At the TASK level, a vacant N site near the interface of SiO$_2$ on both polar faces of GaN (interface 1: Ga-polar GaN(0001) against SiO$_2$, site 3.9 Å into GaN with 4 Ga neighbours) (remark: one site in one model; the same calculation in HSE06 missed its lab check) shows a transition level above valence band of GaN (+1/0) of 2.42 eV and a transition level above valence band of GaN (0/-1) of 2.34 eV.
At the LDA on r2SCAN+rVV10 geometries level, a polar tetragonal (P4mm) BaTiO$_3$(001) slab between the (001) faces of two short-circuited platinum electrodes (17 cation planes with TiO$_2$ outermost, ε$_{biaxial}$ = -1%, Pt in the fcc structure strained to the film's in-plane cell, sharp-interface monodomain model) (remark: the same calculation in r2SCAN+rVV10 missed its lab check; sensitive to the k-mesh; carriers spilled into the film in r2SCAN+rVV10, so barriers and fields reflect a pinned band edge, not the interface; includes any change in the interface's bonding) shows a change in the electron barrier on polarization switching (pointing away from the electrode minus toward it) of 0.64 eV.
According to HSE06 on r2SCAN geometries, a Ga atom (bonded to 4 O; 3.87 Å from the defect) at an O vacancy holding one H (charge -1; as H on metal; the missing O was bonded to 1 In, 1 Ga and 2 Zn; nearest metals Ga at 1.9 Å, In at 2.2 Å, Zn at 2.2 Å, Zn at 2.7 Å and Zn at 3.6 Å) in melt-quenched amorphous InGaZnO$_4$ (quench rate 270 K/ps) (remark: such values missed their lab check; a learned potential made the glass; it may ionize in a larger cell; metals trap two of the electrons, and in HSE06 such forms are almost never as stable as charge +1) has a quadrupole coupling C_Q of ⁷¹Ga of 20.9 MHz.
According to PBEsol ΔSCF on r2SCAN+rVV10 geometries, a Cl atom (in ClMoO2; bonded to Mo) of reacted MoO2Cl2 (split into ClMoO2 (on F, O and Zn) and Cl (on Zn)) on fluorinated wurtzite ZnO(10-10), with 11.9 F per nm² (coverage 0.75 per nm²) (remark: not checked against measurements; the surface is metastable, as it has a lower form; other products may be lower) has a core-level Cl 2p3/2 binding-energy shift (relative to Cl bonded to Mo in gaseous MoO2Cl2) of -0.90 eV.
According to r2SCAN+rVV10, a slab model of the orthorhombic Pca21 ZrO$_2$ (011) surface (free-standing, 8 cation layers) (1 × (2 Cl in place of one O) on each side of the 38 Å² cell, polar c-axis, sides named by the as-cut polarization direction) (remark: not checked against measurements; the film left that phase as it relaxed, and what it became depends on the search; rough, as the bare film leaves this phase) has an energy change from the bare film (per O replaced by 2 Cl, taking up HCl and giving off H2O, negative if favorable) of -1.923 eV.
According to ωB97M-V//ωB97X-D3(BJ), gaseous Ta(NtBu)Cl3 (name: (tert-butylimido)trichlorotantalum) (remark: not checked against measurements) has a vertical ionization energy of 9.61 eV, an adiabatic ionization energy of 9.11 eV, a vertical electron affinity of 0.84 eV, an adiabatic electron affinity of 1.26 eV and an anion vertical detachment energy of 1.85 eV.
According to optB88-vdW//r2SCAN+rVV10, the reaction Ru(tmm)(CO)3 → C7H5O3Ru* + H* (by C-H scission; Ru(tmm)(CO)3 = tricarbonyl(trimethylenemethane)ruthenium) on bare Mo(110) (1.12 nm² cell) (remark: r2SCAN+rVV10 missed its lab check on barriers; the adsorbed molecule has a nearly broken bond) has an activation barrier (from the adsorbed state) of 0.58 eV.
According to ωB97M-V/SMD//B3LYP-D4, TS2 (Si(OH)$_2$F-OSiH$_3$ + HF, Si–O cleavage, SiO$_2$ cluster model, aq.) (3 further explicit waters, etchant at 1 mol/L, associative path; at this point: H transfer) has a Si-O Wiberg bond order (bond to the leaving group) of 0.45, an intrinsic atomic orbital charge on the central Si of 1.97 e and an intrinsic atomic orbital charge on the leaving O of -0.91 e.
At the HSE06-D3(BJ)//r2SCAN+rVV10 level, the etch step (*O)2Si(OH)2 + HF(g) → (*O)SiF(OH)2 + *OH (HF breaking the Si-O back bond; once the site has reacted with 1 H2O) on hydroxylated α-cristobalite SiO$_2$(101) (4.9 OH/nm², single silanols) (cell area 1.63 nm²) shows a theoretical gap of the thin slab with its surface states (before the step) of 7.73 eV, a highest occupied level of the slab (before the step, relative to vacuum) of -9.36 eV, a lowest unoccupied level of the slab (before the step, relative to vacuum) of -1.63 eV, a theoretical gap of the thin slab with its surface states (at the transition state) of 7.64 eV and a theoretical gap of the thin slab with its surface states (with the products adsorbed) of 7.48 eV.
According to r2SCAN, near-interfacial nitrogen vacancy in the Al$_2$O$_3$/Al$_{0.25}$Ga$_{0.75}$N(0001) system (1.5 Å into the Al0.25Ga0.75N from interface 1, the Ga face, (0001), of Al0.25Ga0.75N against Al2O3, total charge +2, reaction: H in the N vacancy → the vacancy + H on a nearby anion) (remark: one path at one site in one model; the products have a lower arrangement; not checked against measurements) has a reverse barrier of 0.81 eV and a reaction energy (final less initial state) of 1.03 eV.
According to HSE06 + Boltzmann transport with a constant mean free path, MnP-type RhGe (r2SCAN-optimized geometry with lattice parameters b < a < c) (remark: the same calculation in r2SCAN missed its lab check; so anisotropic that a polycrystal's value can lie far from the mean) has an apparent carrier density from the size of the mean Hall coefficient at 295 K of 2.44 ×10²² cm⁻³ and a Hall mobility at 295 K per nm of mean free path of 1.82 cm²/(V s).
At the rev-vdW-DF2 level, an antiparallel bilayer of Bi2Se3 on InSe in AbbA BaCbA stacking (site order bottom to top, uppercase = anion, coherently strained layers) (remark: not checked against measurements) shows a theoretical band gap of 0.70 eV.